Calculated properties

Task: estimate the PBE+U result for MgEu2Ru2 (P4/mbm).
Answer: unit-cell edge length a 7.124 angstrom and lattice parameter c 4.752 angstrom

Q: What does revPBE give for Ga2CoZr6 (P-62m) (remark: doubtful: it includes the strain energy of another functional's geometry)?
A: The formation energy from the elements is -0.4 eV per atom.

Q: What does PBEsol give for Cu2CaSrO4 (P4/mmm) (+1% biaxial strain in the (001) plane) (remark: doubtful)?
A: The strain perpendicular to the (001) plane is -0.488 %.

Task: estimate the HSE06@PBE result for AlGa5P4As2 (Cm) (-3% biaxial strain in the (100) plane).
Answer: calculated minimum direct energy gap 2.118 eV

Q: What does LDA give for defect chalcopyrite zinc aluminum selenide (remark: without LO-TO splitting)?
A: The highest optical phonon frequency at Γ is 382 cm-1.

Task: estimate the PBEsol result for CaBaH4 (P-6m2) (remark: doubtful: it includes the strain energy of another functional's geometry).
Answer: formation energy from the elements -0.6 eV per atom

Task: estimate the SCAN result for Pb2STe (R-3m).
Answer: formation energy from the elements -0.5 eV per atom

Task: estimate the PBEsol result for TlBiS2 (P63/mmc).
Answer: isotropic shear modulus μ (Hill approximation) 21.73 GPa, Hill Young's modulus EH 56.51 GPa, elastic stiffness c11 75.34 GPa, elastic stiffness c12 34.83 GPa and elastic stiffness c13 33.77 GPa

Task: estimate the PBE result for BiMg2SbN4 (I-4m2).
Answer: formation energy from the elements 0.0 eV per atom

Task: estimate the SevenNet-l3i5 (machine-learned potential) result for HfNbO4 (R-3m).
Answer: bulk modulus 254 GPa

Q: What does PBEsol give for Sc3BN4 (Pm) (at 6 GPa)?
A: The effective mass of electrons is 0.84 m₀.

Q: What does PBE give for Li2ZnSnSe4 (I-4) (+2% biaxial strain in the (001) plane)?
A: The harmonic mean of the directional hole effective masses is 0.434 m₀, the strain-induced change in total energy is 1.952 meV/atom and the average of the two in-plane principal stresses (tension taken as positive) is 0.638 GPa.